Calculated properties

Formula, System, Method, Remark, Initial-state Ga 1s core-level binding energy shift relative to the Ga average in the defect-free film [eV], "Ga 1s binding energy shift without final-state effects, relative to the same atom in the absence of the defect [eV]"
a-InGaO (In:Ga = 1:1), "Ga atom (bonded to 4 O; 3.50 Å from the defect) at an O vacancy holding two H (charge +2; as one H on metal and a hydroxyl; the missing O was bonded to 2 In and 1 Ga; nearest metals Ga at 1.9 Å, In at 2.3 Å, In at 2.3 Å, Ga at 3.6 Å and In at 3.7 Å)", r2SCAN, "not checked against measurements; a learned potential made the glass; without the cell's charged background, about 0.2 eV higher per unit of positive charge; with the core hole its sign may differ", 0.07, 0.00